Simulation summary

Formula, Space group, Functional, Remark, Highest-frequency Γ mode without LO–TO splitting [cm⁻¹], observed
rock-salt lead selenide, "Fm-3m, No. 225", vdW-DF2, "negative for an imaginary frequency, so the structure is unstable in this method; without LO-TO splitting", -23, zone-centre TO phonon = 44 cm⁻¹ (300 K)
Cu2SnS3, Cc, "PET-OMAD, harmonic, on a structure that the potential relaxed and DFT didn't", without LO-TO splitting, 342, -